MgTi₂Pd₃ (space group P4/mmm, No. 123) by SOGGA => volume 15.1 Å³/atom
SrCaSc₄O₈ (space group F4̄3m, No. 216), biaxial ε∥ = +0.75%, (110) plane by PET-OMat-S (machine-learned potential) => volume 14.2 Å³/atom